Simulation summary

Crystal, Space group, Case, Functional, Volume [Å³ per atom]
CoGe2, Cmce, +0.75% biaxial strain in the (001) plane, PBEsol, 14.1